Crystal & Symmetry & System & Method & Remark & Result \\
\hline
Lu2Y5Ni2 & C2/c & - & r2SCAN+rVV10 & - & heat of formation -0.18 eV per atom \\
Zn25Be2S26 & Imm2 & - & DFT (r2SCAN) & - & bulk modulus B 72 GPa \\
InGa15N16 & I-43m & - & hybrid DFT (HSE06) & - & calculated band gap 2.76 eV \\
BaAu2SnSe4 & C2221 & - & DFT (r2SCAN) & - & bulk modulus B 30 GPa \\
VTiN & P4/nmm, tetragonal & - & DFT (r2SCAN) & - & ρ 5.69 g/cm³; formation energy ΔE$_{cp}$ relative to the most competing phases -23 meV/atom; cohesion energy 6.06 eV per atom; electronic DOS g(E$_F$) 0.43 per eV per atom \\
Nb$_2$FeO$_3$ & P4/mmm, tetragonal & - & DFT (PBEsol) & - & modulus of rigidity 122 GPa; Young's modulus of elasticity 309 GPa \\
MoZrO$_4$ & I4$_1$/amd, tetragonal & - & r2SCAN+U & - & magnetic moment 0.33 μ_B/atom \\
Co$_4$Mn$_2$BaAs$_4$ & I4/mmm, tetragonal & - & DFT (r2SCAN) & - & maximum local magnetic moment 3.81 Bohr magnetons; J$_s$ 0.00 T; spin polarization ratio at the Fermi energy (absolute value) 0.00 %; energy change from FM to the most stable non-FM ordering -83 meV per magnetic atom \\
Mo$_2$CrMn$_2$O$_{12}$ & Pbcn, orthorhombic & - & DFT (r2SCAN) & - & maximum local magnetic moment 3.15 Bohr magnetons; J$_s$ 0.00 T; energy change from FM to the most stable non-FM ordering -17 meV per magnetic atom \\
La4Nb6O19 & I222 & - & DFT (r2SCAN) & - & ρ 6.27 g/cm³; cohesion energy 6.96 eV per atom \\
In$_2$NiLa & Cmcm, orthorhombic & - & DFT (r2SCAN) & - & average volume per atom 22.6 Å^3/atom \\
AlNiCu$_2$(111) surface & P4/mmm, tetragonal & - & DFT (r2SCAN) & on (111), next to Cu and Ni & final-state energy for H$_2$ dissociation onto adjacent sites (r2SCAN) -1.01 eV \\
Mo$_4$NbAs$_4$ & I4/m, tetragonal & hydrogen interstitial & DFT (r2SCAN) & - & single-atom hydrogen binding energy in the host -0.44 eV; volume change on inserting one H atom 3.6 Å^3; net spin moment change of the simulation cell after inserting one hydrogen atom 0.00 Bohr magnetons \\
Be$_3$Zn$_2$MgS$_6$ & Pna2$_1$, orthorhombic & - & r2SCAN, without spin-orbit coupling, over all directions & - & m$_e$* 0.66 m_0 \\
CdS & P6$_3$/mmc, hexagonal & - & DD-r2SCANH with spin-orbit coupling & - & difference between the lowest direct and fundamental band gaps (E$_{dir}$ − E$_g$) in DD-r2SCANH 0.00 eV \\
Co3Ni2Pt & C2 & - & DFT (r2SCAN) & - & ρ 11.71 g/cm³; formation energy ΔE$_{cp}$ relative to the most competing phases 44 meV/atom; electronic DOS g(E$_F$) 0.72 per eV per atom \\
Sc2Hf3N6 & C2/m & interstitial He & DFT (r2SCAN) & - & single-atom helium binding energy in the host -0.71 eV; volume change on inserting one He atom 1.9 Å^3; net spin moment change of the simulation cell after inserting one helium atom 0.00 Bohr magnetons \\
stannite Cu2ZnSiTe4 & I-42m & - & r2SCAN, under hydrostatic pressure & - & B (hydrostatic compression) 57 GPa \\
LaMgZnTaO6 & P42/n & (001) surface & DFT (r2SCAN) & may be polar & specific surface energy 1.68 J/m² \\
GeSeS & P42/nmc & - & r2SCAN+D4 & - & magnetic moment 0.00 μ_B/atom \\
Ir$_2$Cs$_2$P$_2$Cl & I4/mmm, tetragonal & - & r2SCAN+rVV10 & - & magnetic moment 0.00 μ_B/atom \\
ScSbSe3 & Fdd2 & - & r2SCAN+rVV10 & - & modulus of rigidity 20 GPa; Young's modulus of elasticity 48 GPa \\
Hg$_2$S$_3$O$_4$ & C2, monoclinic & - & r2SCAN+rVV10 & - & average volume per atom 16.9 Å^3/atom \\
Re$_3$MgLa$_2$ & P6$_3$/mmc, hexagonal & - & DFT (r2SCAN) & - & magnetic moment 0.00 μ_B/atom \\
CdRbBrCl$_2$ & P4/mbm, tetragonal & - & hybrid DFT (HSE06) & - & calculated fundamental gap including spin–orbit effects 3.12 eV \\
W$_2$SeS$_3$ & P6$_3$/mmc, hexagonal & hydrogen interstitial & r2SCAN+rVV10, against HSE06's band edges & - & deepest defect energy level (above the VBM or below the CBM, whichever is closer) 0.33 eV; donor depth below E$_c$ 0.33 eV; acceptor ionization energy ΔE$_A$ from the valence band edge 1.23 eV; E$_f$(H_i⁺, E$_F$ = E$_{VBM}$) 1.30 eV \\
InPt$_7$Nd$_{12}$ & I4/mcm, tetragonal & - & DFT (r2SCAN) & - & ρ 10.04 g/cm³; formation energy ΔE$_{cp}$ relative to the most competing phases -10 meV/atom; electronic DOS g(E$_F$) 0.77 per eV per atom \\
Sc$_{15}$KB$_{24}$ & P$\bar{6}$2m, hexagonal & - & r2SCAN+rVV10 & - & average volume per atom 13.7 Å^3/atom \\
Ga$_5$ZnIr$_8$As & P4mm, tetragonal & - & DFT (r2SCAN) & - & magnetic moment 0.00 μ_B/atom \\
Pb3TiO8 & P2/c & - & r2SCAN+rVV10 & - & average volume per atom 12.6 Å^3/atom \\
Bi$_2$SeS$_3$ & Cmc2$_1$, orthorhombic & - & vdW-DF-cx & - & average volume per atom 24.9 Å^3/atom \\
Zr$_{19}$N$_{20}$(130) surface & I4/m, tetragonal & - & DFT (r2SCAN) & - & specific surface energy 1.68 J/m² \\